DFT results

| Formula | Space group | Method | Remark | Enthalpy of mixing ΔH_mix with respect to pure P63/mmc hafnium and P63/mmc titanium [meV/atom] |
|---|---|---|---|---|
| ordered Hf0.5Ti0.5 | C2/m | DFT (PBE) | doubtful: it includes the strain energy of another functional's geometry | 37.66 |